Calculated properties

Formula & Symmetry & System & Theory & Result \\
\hline
Mg$_2$CdO$_3$ & #164 & - & revM11 & calculated bandgap 9.44 eV \\
dolomite-type SrMgC$_2$O$_6$ & - & +1% biaxial strain parallel to (0001) & HISS+SOC & calculated min. direct gap 8.272 eV \\
BI$_3$ & #176 & - & HSE06+D3 & calculated bandgap 3.74 eV \\
Ti$_3$ReNi$_2$ & #123 & +3% uniaxial strain parallel to [100] & MACE-MPA-0 (machine-learned potential) & mean atomic volume 14.3 Å³ per atom \\